RPBE//rev-vdW-DF2 run on the reaction IrF6(g) + 4 Al(CH3)3(g) → IrAl(s) + 3 Al(CH3)F2(g) + 9 CH3(g) (remark: this method missed its lab check, putting depositions too far uphill) finished: electronic reaction energy ΔEr = -0.51 eV, ΔG_rxn (200 °C, each gas at 1 bar) = -5.93 eV, ΔG_rxn (300 °C, each gas at 1 bar) = -6.90 eV, ΔG_rxn (400 °C, each gas at 1 bar) = -7.85 eV